Relaxed structures from a DFT study of cyclo[C(CHCH)CH(O)CHCHCH] adsorbed on Rh(100)

They can include metastable forms and reference structures, such as a clean host or a free molecule. Learned potentials proposed many of the starting structures, and made any amorphous part.

A slab (C7H6ORh80), relaxed in rev-vdW-DF2 with the first 48 atoms held:
94
Lattice="10.7803 0 0 0 10.7803 0 0 0 25" pbc="T T F"
Rh 0 0 6
Rh 2.695 0 6
Rh 5.39 0 6
Rh 8.085 0 6
Rh 0 2.695 6
Rh 2.695 2.695 6
Rh 5.39 2.695 6
Rh 8.085 2.695 6
Rh 0 5.39 6
Rh 2.695 5.39 6
Rh 5.39 5.39 6
Rh 8.085 5.39 6
Rh 0 8.085 6
Rh 2.695 8.085 6
Rh 5.39 8.085 6
Rh 8.085 8.085 6
Rh 1.347 1.347 7.906
Rh 4.043 1.347 7.906
Rh 6.738 1.347 7.906
Rh 9.433 1.347 7.906
Rh 1.347 4.043 7.906
Rh 4.043 4.043 7.906
Rh 6.738 4.043 7.906
Rh 9.433 4.043 7.906
Rh 1.347 6.738 7.906
Rh 4.043 6.738 7.906
Rh 6.738 6.738 7.906
Rh 9.433 6.738 7.906
Rh 1.347 9.433 7.906
Rh 4.043 9.433 7.906
Rh 6.738 9.433 7.906
Rh 9.433 9.433 7.906
Rh 0 0 9.811
Rh 2.695 0 9.811
Rh 5.39 0 9.811
Rh 8.085 0 9.811
Rh 0 2.695 9.811
Rh 2.695 2.695 9.811
Rh 5.39 2.695 9.811
Rh 8.085 2.695 9.811
Rh 0 5.39 9.811
Rh 2.695 5.39 9.811
Rh 5.39 5.39 9.811
Rh 8.085 5.39 9.811
Rh 0 8.085 9.811
Rh 2.695 8.085 9.811
Rh 5.39 8.085 9.811
Rh 8.085 8.085 9.811
Rh 1.352 1.342 11.729
Rh 4.036 1.345 11.731
Rh 6.742 1.347 11.719
Rh 9.437 1.35 11.725
Rh 1.357 4.037 11.726
Rh 6.728 4.044 11.739
Rh 9.431 4.03 11.722
Rh 1.347 6.743 11.729
Rh 4.042 6.75 11.74
Rh 6.726 6.723 11.749
Rh 9.427 6.737 11.718
Rh 1.361 9.424 11.739
Rh 4.042 9.413 11.749
Rh 6.734 9.426 11.718
Rh 9.44 9.435 11.715
Rh 4.06 4.068 11.766
Rh 5.397 0 13.533
Rh 8.088 0.002 13.546
Rh 8.103 5.377 13.54
Rh 10.741 5.38 13.524
Rh 8.106 8.097 13.53
Rh 10.758 8.091 13.545
Rh 0.002 0.002 13.55
Rh 2.687 0.002 13.552
Rh 0.018 2.686 13.55
Rh 5.394 2.66 13.611
Rh 8.087 2.683 13.55
Rh 2.613 5.407 13.584
Rh 5.41 8.177 13.596
Rh 2.713 2.701 13.662
Rh 5.412 5.332 13.744
Rh 2.683 8.096 13.76
C 4.05 2.978 15.159
O 5.637 6.921 15.185
C 4.53 4.277 15.602
C 3.751 5.488 15.611
C 2.318 5.716 15.631
C 2.111 7.177 15.726
C 3.37 7.854 15.777
H 4.151 2.143 15.874
H 1.594 4.995 16.02
C 4.448 6.795 15.969
H 1.167 7.597 16.078
H 5.393 4.272 16.285
H 3.491 8.829 16.252
H 4.756 6.778 17.038

A slab (C7H6ORh80), relaxed in rev-vdW-DF2 with the first 48 atoms held:
94
Lattice="10.7803 0 0 0 10.7803 0 0 0 25" pbc="T T F"
Rh 0 0 6
Rh 2.695 0 6
Rh 5.39 0 6
Rh 8.085 0 6
Rh 0 2.695 6
Rh 2.695 2.695 6
Rh 5.39 2.695 6
Rh 8.085 2.695 6
Rh 0 5.39 6
Rh 2.695 5.39 6
Rh 5.39 5.39 6
Rh 8.085 5.39 6
Rh 0 8.085 6
Rh 2.695 8.085 6
Rh 5.39 8.085 6
Rh 8.085 8.085 6
Rh 1.347 1.347 7.906
Rh 4.043 1.347 7.906
Rh 6.738 1.347 7.906
Rh 9.433 1.347 7.906
Rh 1.347 4.043 7.906
Rh 4.043 4.043 7.906
Rh 6.738 4.043 7.906
Rh 9.433 4.043 7.906
Rh 1.347 6.738 7.906
Rh 4.043 6.738 7.906
Rh 6.738 6.738 7.906
Rh 9.433 6.738 7.906
Rh 1.347 9.433 7.906
Rh 4.043 9.433 7.906
Rh 6.738 9.433 7.906
Rh 9.433 9.433 7.906
Rh 0 0 9.811
Rh 2.695 0 9.811
Rh 5.39 0 9.811
Rh 8.085 0 9.811
Rh 0 2.695 9.811
Rh 2.695 2.695 9.811
Rh 5.39 2.695 9.811
Rh 8.085 2.695 9.811
Rh 0 5.39 9.811
Rh 2.695 5.39 9.811
Rh 5.39 5.39 9.811
Rh 8.085 5.39 9.811
Rh 0 8.085 9.811
Rh 2.695 8.085 9.811
Rh 5.39 8.085 9.811
Rh 8.085 8.085 9.811
Rh 1.345 1.345 11.725
Rh 9.419 1.335 11.747
Rh 4.052 1.352 11.729
Rh 6.736 1.357 11.735
Rh 6.736 4.04 11.746
Rh 9.423 4.048 11.742
Rh 1.354 4.058 11.732
Rh 4.054 4.056 11.739
Rh 4.042 6.739 11.742
Rh 6.717 6.713 11.707
Rh 9.459 6.723 11.708
Rh 4.039 9.436 11.731
Rh 9.446 9.441 11.724
Rh 6.727 9.456 11.708
Rh 1.345 6.758 11.773
Rh 1.336 9.418 11.761
Rh 8.069 8.036 13.431
Rh 2.704 0.012 13.549
Rh 0.004 2.705 13.549
Rh 5.38 2.707 13.55
Rh 0.022 0.034 13.562
Rh 5.372 0.029 13.577
Rh 2.695 2.701 13.552
Rh 8.091 2.672 13.55
Rh 0.019 5.375 13.558
Rh 2.725 5.391 13.567
Rh 2.711 8.093 13.569
Rh 5.415 8.137 13.595
Rh 5.409 5.432 13.687
Rh 8.151 5.362 13.679
Rh 10.747 8.1 13.673
Rh 8.109 10.756 13.674
C 6.731 5.473 15.221
C 6.461 8.657 15.418
C 7.71 7.862 15.463
O 10.157 8.485 15.533
C 6.872 10.084 15.507
C 7.722 6.417 15.641
C 8.303 10.178 15.688
H 6.625 4.574 15.848
H 6.191 0.055 15.927
H 5.607 8.333 16.038
C 8.86 8.769 15.978
H 8.75 0.236 16.232
H 8.473 6.056 16.36
H 8.907 8.666 17.092

A slab (C7H6ORh80), relaxed in rev-vdW-DF2 with the first 48 atoms held:
94
Lattice="10.7803 0 0 0 10.7803 0 0 0 25" pbc="T T F"
Rh 0 0 6
Rh 2.695 0 6
Rh 5.39 0 6
Rh 8.085 0 6
Rh 0 2.695 6
Rh 2.695 2.695 6
Rh 5.39 2.695 6
Rh 8.085 2.695 6
Rh 0 5.39 6
Rh 2.695 5.39 6
Rh 5.39 5.39 6
Rh 8.085 5.39 6
Rh 0 8.085 6
Rh 2.695 8.085 6
Rh 5.39 8.085 6
Rh 8.085 8.085 6
Rh 1.347 1.347 7.906
Rh 4.043 1.347 7.906
Rh 6.738 1.347 7.906
Rh 9.433 1.347 7.906
Rh 1.347 4.043 7.906
Rh 4.043 4.043 7.906
Rh 6.738 4.043 7.906
Rh 9.433 4.043 7.906
Rh 1.347 6.738 7.906
Rh 4.043 6.738 7.906
Rh 6.738 6.738 7.906
Rh 9.433 6.738 7.906
Rh 1.347 9.433 7.906
Rh 4.043 9.433 7.906
Rh 6.738 9.433 7.906
Rh 9.433 9.433 7.906
Rh 0 0 9.811
Rh 2.695 0 9.811
Rh 5.39 0 9.811
Rh 8.085 0 9.811
Rh 0 2.695 9.811
Rh 2.695 2.695 9.811
Rh 5.39 2.695 9.811
Rh 8.085 2.695 9.811
Rh 0 5.39 9.811
Rh 2.695 5.39 9.811
Rh 5.39 5.39 9.811
Rh 8.085 5.39 9.811
Rh 0 8.085 9.811
Rh 2.695 8.085 9.811
Rh 5.39 8.085 9.811
Rh 8.085 8.085 9.811
Rh 1.351 1.351 11.731
Rh 6.724 1.355 11.724
Rh 9.443 1.371 11.709
Rh 1.338 4.046 11.73
Rh 4.045 4.04 11.725
Rh 6.751 4.029 11.748
Rh 9.434 4.052 11.735
Rh 6.747 6.743 11.742
Rh 9.434 6.735 11.746
Rh 1.336 6.751 11.739
Rh 4.036 6.753 11.732
Rh 1.348 9.434 11.742
Rh 6.711 9.417 11.708
Rh 9.453 9.408 11.707
Rh 4.054 1.333 11.761
Rh 4.045 9.452 11.773
Rh 8.1 10.729 13.431
Rh 2.685 2.707 13.549
Rh 5.386 5.4 13.55
Rh 2.679 0.007 13.568
Rh 10.754 0.052 13.596
Rh 0.017 2.724 13.576
Rh 5.368 2.728 13.562
Rh 0.01 5.401 13.55
Rh 2.695 5.396 13.552
Rh 8.079 5.366 13.551
Rh 2.665 8.086 13.567
Rh 5.371 8.07 13.558
Rh 5.423 0.014 13.671
Rh 8.059 2.669 13.677
Rh 8.019 8.056 13.68
Rh 10.761 8.127 13.686
C 9.44 8.165 15.22
C 9.704 0.57 15.418
O 6.009 0.392 15.533
C 9.29 1.996 15.509
C 8.457 10.553 15.463
C 8.449 9.108 15.643
C 7.86 2.088 15.69
H 9.547 7.266 15.847
H 9.971 2.748 15.93
H 10.56 0.248 16.037
C 7.306 0.677 15.979
H 7.41 2.926 16.233
H 7.7 8.745 16.363
H 7.257 0.573 17.092
